Calculated properties

[PBE] GeSiO4 (space group P21/c), (010) surface, 8.7 Å film: mean distance to the nearest neighbour = 1.776 Å, distance between the film's outermost nuclei = 8.453 Å, shortest distance between two atoms = 1.715 Å